Calculated properties

rev-vdW-DF2 predicts that monoclinic Al₂Zn₂InScO₈ [Pm, #6] (at 3 GPa) has a calculated smallest direct gap of 2.348 eV.